| crystal | space group | method | remark | mean Fermi velocity [10⁵ m/s] |
|---|---|---|---|---|
| Nb2PtPd | P4/mmm | DFT-HSE06 | doubtful | 6.215 |